Computed values

PbBr2, 2D form | DFT-PBE | average in-plane Young's modulus of the sheet: 14.37 N/m
WS2, 2D form | DFT (LDA) | average in-plane Young's modulus of the sheet: 152.5 N/m
ZrSSe, 2D form | DFT-PBE | average in-plane Young's modulus of the sheet: 67.02 N/m
VS2, 2D form | DFT-PBE | average in-plane Young's modulus of the sheet: 91.80 N/m | largest local spin magnetic moment μ_spin: 0.882 Bohr magnetons
ordered InSe0.5S0.5, 2D form | DFT-PBE | average in-plane Young's modulus of the sheet: 49.64 N/m
HfS2, 2D form | DFT-PBE | average in-plane Young's modulus of the sheet: 78.07 N/m
PbSb2Se2Te2, 2D form | DFT-PBE | average in-plane Young's modulus of the sheet: 74.12 N/m
Tl2S, 2D form | DFT-r2SCAN | average in-plane Young's modulus of the sheet: 14.89 N/m
TiSeTe, 2D form | DFT-PBE (remark: doubtful: differences from other cells or methods may come from unequal k-meshes, smearings or other settings) | average in-plane Young's modulus of the sheet: 47.92 N/m
WMoTe4, sheet | PBE+U | average in-plane Young's modulus of the sheet: 78.65 N/m
GeS, 2D form | DFT-PBE (remark: doubtful: it relaxed to a cell whose proportions differ from the given one's by over 8%) | average in-plane Young's modulus of the sheet: 21.78 N/m
Sb2Se3, sheet | PET-OMAD-S (machine-learned potential) | average in-plane Young's modulus of the sheet: 45.07 N/m